Simulation summary

With optB88-vdW//rev-vdW-DF2, we obtain for the CH2C(O)CHC(CH2)O* + O* → CH2C(O)CHC(CH)O* + OH* step on the (321) surface of Mo (remark: the same calculation in rev-vdW-DF2 missed its lab check) an activation energy relative to the separately adsorbed reactants of 1.33 eV.
Calculations on the reaction of adsorbed cyclo[CCH2CH2CH(O)CHCH2CH2CH] with adsorbed O to adsorbed cyclo[CCH(O)CH2CH2CCHCH2CH2] and OH on Rh(111) with r2SCAN+rVV10//rev-vdW-DF2 (remark: the same calculation in rev-vdW-DF2 missed its lab check; the slab's lower magnetic state isn't used) yield an activation energy relative to the separately adsorbed reactants of 1.21 eV.
Calculations on the step in which adsorbed MoCl5 and adsorbed SiCl3 react to give adsorbed MoCl4 and adsorbed SiCl4 on Si-terminated Mo3Si(110) with r2SCAN+rVV10//rev-vdW-DF2 (remark: the same calculation in rev-vdW-DF2 missed its lab check; the top lies below the separated reactants or products) yield an activation energy relative to the separately adsorbed reactants of 0.80 eV.
With rev-vdW-DF2, we obtain for the reaction Ru(cymene)* + O* → Ru(cyclo[C(C(CH3)2)CHCHC(CH3)CHCH])* + OH* on Ru(10-11) (cymene: p-cymene) (remark: this method missed its lab check; the barrier may be too low, as DFT didn't follow the whole path) an activation energy relative to the separately adsorbed reactants of 1.47 eV.
Calculations on the step in which adsorbed Ta(CH3)3Cl2 and adsorbed SiH3 react to give adsorbed Ta(CH3)3Cl and adsorbed SiH3Cl on Si-terminated TaSi2(10-12) with optB88-vdW//rev-vdW-DF2 (remark: the same calculation in rev-vdW-DF2 missed its lab check; further bonds break past the saddle) yield an activation energy relative to the separately adsorbed reactants of 1.38 eV.
With r2SCAN+rVV10//rev-vdW-DF2, we obtain for the reaction Ir(C2H4)2(Cp)* + H* → Ir(C2H4)2* + CpH* on Ir(111) (remark: the same calculation in rev-vdW-DF2 missed its lab check; the path may rise further; only an estimate, as no saddle converged) an activation energy relative to the separately adsorbed reactants of 1.24 eV.
With RPBE//rev-vdW-DF2, we obtain for the reaction Ti(NH2)Br2* + H* → Ti(NH2)Br* + HBr* on N/Ti-terminated TiN(100) (remark: the saddle is only one stage's, and another may be higher; freeing the products takes more than this barrier; DFT didn't follow the whole path; a reactant or product has no intact minimum) an activation energy relative to the separately adsorbed reactants of 2.03 eV.
Calculations on the reaction Co(acac)3* + H* → Co(acac)2* + Hacac* on Si-terminated CoSi2(111) (Hacac: acetylacetone (enol), acac: acetylacetonate) with rev-vdW-DF2 (remark: this method missed its lab check; the path may rise further; only an estimate, as no saddle converged) yield an activation energy relative to the separately adsorbed reactants of 0.89 eV.
With r2SCAN+rVV10//rev-vdW-DF2, we obtain for the reaction Me-amd* + CH3CH2OH* → HMe-amd* + CH3CH2O* on Cu(111) (HMe-amd: N,N'-dimethylacetamidine, Me-amd: N,N'-dimethylacetamidinate) (remark: the same calculation in rev-vdW-DF2 missed its lab check; the top lies below the separated reactants or products) an activation energy relative to the separately adsorbed reactants of -0.04 eV.
Calculations on the Al-terminated γ-TiAl(110) surface reaction TiCl4* + Al(N(CH3)2)2* → TiCl3* + Al(N(CH3)2)2Cl* with optB88-vdW//rev-vdW-DF2 (remark: the same calculation in rev-vdW-DF2 missed its lab check; the program warned about an electronic state; close to its periodic image, so may depend on the cell's size; a lower minimum lies just before the saddle) yield an activation energy relative to the separately adsorbed reactants of 0.41 eV.
Calculations on the reaction Ni(tmeda)Cl2* + SiI3* → Ni(tmeda)Cl* + SiClI3* on Ni-terminated δ-Ni2Si(100) (axes b < a < c) (tmeda: tetramethylethylenediamine) with r2SCAN+rVV10//rev-vdW-DF2 (remark: the same calculation in rev-vdW-DF2 missed its lab check; close to its periodic image, so may depend on the cell's size; only an estimate, as no saddle converged; further bonds break past the saddle) yield an activation energy relative to the separately adsorbed reactants of 1.18 eV.
With rev-vdW-DF2, we obtain for the reaction Rh(acac)3* + H* → Rh(acac)2* + Hacac* on Al/Rh-terminated RhAl(110) (Hacac: acetylacetone (enol), acac: acetylacetonate) (remark: this method missed its lab check; a lower path, on which other bonds change too, may exist; only an estimate, as no saddle converged) an activation energy relative to the separately adsorbed reactants of 0.87 eV.
With optB88-vdW//rev-vdW-DF2, we obtain for the reaction H2O* + O* → 2 OH* on Al-terminated θ-CuAl2(001) (remark: the same calculation in rev-vdW-DF2 missed its lab check) an activation energy relative to the separately adsorbed reactants of 0.02 eV.
With optB88-vdW//rev-vdW-DF2, we obtain for AlCl_ads + H_ads → Al_ads + HCl_ads on aluminum-terminated Al3Ti(110) (remark: the same calculation in rev-vdW-DF2 missed its lab check) an activation energy relative to the separately adsorbed reactants of 2.02 eV.
Calculations on the CH3CN* + O* → CH2CN* + OH* step on the (111) surface of Ni with optB88-vdW//rev-vdW-DF2 (remark: the same calculation in rev-vdW-DF2 missed its lab check) yield an activation energy relative to the separately adsorbed reactants of 1.29 eV.
Calculations on the reaction Rh(CH2CHCH2)(CO)2* + H* → Rh(CO)2* + CH3CHCH2* on Si-terminated MnP-type RhSi(011) (axes b < a < c) with rev-vdW-DF2 (remark: this method missed its lab check; only an estimate, as no saddle converged) yield an activation energy relative to the separately adsorbed reactants of 0.38 eV.
With rev-vdW-DF2, we obtain for the surface reaction H2O(ads) + I(ads) → HI(ads) + OH(ads) on Al/Sc-terminated Al3Sc(111) (remark: this method missed its lab check) an activation energy relative to the separately adsorbed reactants of 0.93 eV.
Calculations on WOF4* + SiCl3* → WOF3* + SiCl3F* on tetragonal WSi2(112) (Si termination) with optB88-vdW//rev-vdW-DF2 (remark: the same calculation in rev-vdW-DF2 missed its lab check; further bonds break past the saddle) yield an activation energy relative to the separately adsorbed reactants of 0.78 eV.
With r2SCAN+rVV10//rev-vdW-DF2, we obtain for the reaction CH3CH2OH* + Br* → CH3CH2O* + HBr* on W(110) (remark: the same calculation in rev-vdW-DF2 missed its lab check) an activation energy relative to the separately adsorbed reactants of 1.44 eV.
With RPBE//rev-vdW-DF2, we obtain for the reaction Ta(CH3)3Cl2* + AlH3* → Ta(CH3)3Cl* + AlH3Cl* on Al-terminated Al3Ta(110) (remark: an adsorbed state has a lower form, perhaps behind a barrier; a lower path, on which other bonds change too, may exist) an activation energy relative to the separately adsorbed reactants of 1.46 eV.
Calculations on the reaction Ni(Me-amd)2* + H* → Ni(Me-amd)* + HMe-amd* on Si-terminated NiSi2(111) (HMe-amd: N,N'-dimethylacetamidine, Me-amd: N,N'-dimethylacetamidinate) with RPBE//rev-vdW-DF2 (remark: the saddle is only one stage's, and another may be higher; DFT didn't follow the whole path) yield an activation energy relative to the separately adsorbed reactants of 1.42 eV.
With RPBE//rev-vdW-DF2, we obtain for the reaction iPr-amd* + O* → CH3CH(CH2)NC(CH3)NCH(CH3)CH3* + OH* on Co(0001) (iPr-amd: N,N'-diisopropylacetamidinate) an activation energy relative to the separately adsorbed reactants of 1.95 eV.